- Ti$_{6}$Ga$_{2}$N in P4/mmm, no. 123, neutral interstitial B atom (B$_{i}$), 36-atom cell, from the pure elements: PET-MAD-S 1.6 (machine-learned potential) (remark: doubtful: the cell's symmetry or starting geometry may have kept it from a lower structure) formation energy 0.7 eV
- Sc$_{4}$AsP$_{2}$Se in P4/mmm, no. 123: DFT-r2SCAN formation enthalpy -1.8 eV per atom
- Sc4CNO2 in I4/mmm: DFT-PBEsol lowest zone-center optical phonon frequency (negative if imaginary) 259.8 cm⁻¹
- La2Pt4GaAl3 in P-4m2: revTPSS DOS near E$_{F}$ (about ±0.4 eV) 0.699 states/eV per atom
- WTi$_{2}$O$_{6}$, slab model of the (10-10) surface, about 13 Å thick (on the ordered crystal's own axes), with Nb for the outermost Ti: DFT-HSE06 electron work function 3.1 eV
- Pd8AuSn6 in R-3, Zn substituting for Pd (12-fold site), 1 in 16: DFT-PBEsol DOS near E$_{F}$ (about ±0.4 eV) 0.352 states/eV per atom
- Y$_{4}$CSn$_{2}$(100) in I4/mmm, no. 139, 4.7 Å film: HISS electron affinity (EA) 2.5 eV
- TiMoN2 in P63/mmc, Nb substituting for Mo, 1 in 8: DFT-PBEsol ΔE$_{sub}$ -1.3 eV
- MgCo$_{2}$AsP in Fmm2, no. 42: DFT-PBEsol DOS near E$_{F}$ (about ±0.4 eV) 0.625 states/eV per atom, polycrystalline shear modulus in the Voigt-Reuss-Hill approximation 47.05 GPa, E$_{Hill}$ 127.1 GPa, alloy formation enthalpy from the I4/mmm parent compounds MgCo$_{2}$P$_{2}$ and MgCo$_{2}$As$_{2}$ 8.849 meV atom⁻¹, Voigt-Reuss-Hill Poisson ratio ν$_{VRH}$ 0.351, polycrystalline P-wave velocity 5.799 km s⁻¹
- Ta$_{4}$Mo, slab model of the (001) surface, about 8 Å thick ({100} on the underlying cubic axes), with Zr for the outermost Ta: DFT-r2SCAN electron work function 3.5 eV
- BiSbS2I2 in Pmn21, sheet, 2 layers: rev-vdW-DF2 cleavage energy E$_{cl}$ 0.4 J/m²
- L12 Pt3In in Pm-3m, Cu substituting for Pt, 1 in 24: DFT-HSE06 ΔE$_{sub}$ 0.0 eV
- Na2BaSiSe4 in I-42m: AM05 calculated minimum direct energy gap 2.630 eV
- wurtzite-stannite Cu$_{2}$HgSiS$_{4}$, Be incorporated on the Si sublattice (Be$_{Si}$), 1 in 4: r2SCAN+D3(BJ)-ATM ΔE$_{sub}$ 0.4 eV
- Rb$_{6}$In$_{5}$GeAs$_{6}$ in P-1, no. 2, middle pair: DFT-r2SCAN shortest Ge–Ge distance 3.432 angstrom
- BaSI(010) in C2/m, no. 12, 9.5 Å film: HSEsol+SOC calculated E$_{g}$ 2.5 eV
- Mg4Ta3TiN8 in R-3m, C substituting for N (next to 3 Mg, 2 Ta and 1 Ti), 1 in 16: r2SCAN+D3(BJ) DOS near E$_{F}$ (about ±0.4 eV) 0.251 states/eV per atom
- TaSn$_{2}$ in P3$_{1}$12, no. 151, neutral Sn-site vacancy (V$_{Sn}$), 27-atom cell, Ta-rich: r2SCAN+D3(BJ)-ATM (remark: doubtful: it includes the strain energy of another functional's geometry) formation energy 1.1 eV
- Fe$_{2}$Rh$_{6}$B(111) in Fm-3m, no. 225, 4.5 Å film: DFT-r2SCAN electron work function 5.0 eV
- CaYPt$_{2}$ in Fm-3m, no. 225, Al incorporated on the Pt sublattice (Al$_{Pt}$), 1 in 16: HSEsol DOS near E$_{F}$ (about ±0.4 eV) 0.403 states/eV per atom
- Cs$_{2}$PbO$_{2}$ in P-1, no. 2, K incorporated on the Cs sublattice (K$_{Cs}$) (site 3 of 4), 1 in 16: r2SCAN+rVV10 ΔE$_{sub}$ 0.2 eV
- Fr3FeF6 in Fm-3m, (110) surface, 10.1 Å film: DFT-r2SCAN net magnetization 0.5 μB/atom
- TiPt$_{8}$(100) in I4/mmm, no. 139, 12.4 Å film: DFT-r2SCAN specific surface energy 2.3 J/m²
- TaMo(110) in P4mm, no. 99, 9.0 Å film: DFT-r2SCAN DOS near E$_{F}$ (about ±0.2 eV) 0.814 states/eV per atom